Within r2SCAN, a neutral W-on-Li antisite in Li2WF6 (P-31m) (27-atom cell, from the pure elements) is found to have an energy of formation of 9.2 eV. A slab cut parallel to the (100) plane of Ba₂PdPt (about 11 Å thick (on the ordered crystal's own axes), with Ni for the outermost Pd) was studied in r2SCAN, where its WF equals 2.4 eV. Within r²SCAN+D3(BJ), AsPS₈Sc₂ (P1, #1) is found to have an electron band mass of 0.88 m0. Ge₃SeTe₂ (P3m1, #156) was studied in LDA, where its electron band mass equals 0.28 m0. K₂MoO₈PbW (R3m, #160) was studied in r²SCAN+rVV10 (remark: doubtful: it includes the strain energy of another functional's geometry), where its heat of formation equals -2.2 eV atom⁻¹. AlNi₂Ti (P6₃/mmc, #194) was studied in r²SCAN+rVV10, where its average DOS within approximately ±0.4 eV of the Fermi level equals 0.631 states/eV per atom. a BaO₂Y₂(101) slab (I4/mmm, #139) (7.7 Å film) was studied in HSE06, where its average DOS within approximately ±0.2 eV of the Fermi level equals 0.311 states/eV per atom. Within r2SCAN, a Ni₂V₃(110) slab (I4/mmm, #139) (3.5 Å film) is found to have a WF of 4.2 eV. S₁₂W₂Y₅ (C2/m, #12) was studied in LDA (remark: doubtful: a missing or small moment may come from starting with too little spin, or none), where its average DOS within approximately ±0.4 eV of the Fermi level equals 0.276 states/eV per atom. F₄Ge₂O (Cc, #9) was studied in r²SCANh, where its theoretical largest spacing between adjacent energy levels near the Fermi level equals 5.101 eV and its theoretical HOMO-LUMO energy gap ΔEHL equals 5.101 eV. a BiGa₂O₈Sb(010) slab (Cmmm, #65) (10.0 Å film) was studied in r2SCAN, where its average nearest-neighbor distance ⟨dNN⟩ equals 1.968 Å, its extent of the slab's atomic coordinates along the surface normal equals 9.337 Å and its minimum distance between any two atoms equals 1.906 Å. Within HSE06, neutral Ti(Ru) in Ba₂O₆RuTi (P4/mmm, #123) (40-atom cell) is found to have an average DOS within approximately ±0.4 eV of the Fermi level of 0.183 states/eV per atom. Within LDA, the (010) surface of Ca2Ni (Pnma) (9.9 Å film) is found to have a WF of 3.1 eV. Within r2SCAN, Sc substituting for Ta in C15 TaV2 (Fd-3m) (12.5% Sc) is found to have an average DOS within approximately ±0.4 eV of the Fermi level of 1.494 states/eV per atom. Within BEEF-vdW, an AlGa₂O₆Sc(001) slab (C2/c, #15) (10.3 Å film) is found to have a CBM depth below vacuum of 4.2 eV. The (101) surface of Ta5Rh4Pd (P4/mmm) (8.4 Å film) was studied in r²SCAN+SOC, where its WF equals 4.1 eV.